Calculations on Na2ThF6 in P-31m with PBEsol yield a bulk modulus of 39 GPa.

Calculations on Ca3MgAg2 in P4/mmm with PET-MAD-S 1.6 (machine-learned potential) yield a bulk modulus of 35 GPa.